First-principles data

Task: estimate the HSE06 hybrid DFT result for Al on Hf's site next to Y on Hf's site in HfO2 (Pca21) (charge -1, spin 1/2, about C1 symmetry, nucleus: Hf with 7 O at 2.02 to 2.29 Å, 2.29 Å from the atom with the most spin) (remark: this charge is never the stable one; the electron may be partly the host's own; the isotropic part lacks core polarization).
Answer: isotropic ¹⁷⁷Hf hyperfine coupling a -9.63 MHz and axial ¹⁷⁷Hf hyperfine coupling b (A∥ = a + 2b) -0.28 MHz

Task: estimate the HSE06 hybrid DFT result for the point defect W(Hf) in HfZrO₄ (hafnium zirconate) (#7) (polar orthorhombic phase, Hf and Zr in alternate (001) planes, charge 0, spin 1, about C1 symmetry, nucleus: Hf with 7 O at 2.03 to 2.26 Å, 3.5 Å from the atom with the most spin) (remark: hardly checked against measurements for such a metal; the isotropic part lacks core polarization).
Answer: isotropic ¹⁷⁷Hf hyperfine coupling a 6.83 MHz and axial ¹⁷⁷Hf hyperfine coupling b (A∥ = a + 2b) 0.32 MHz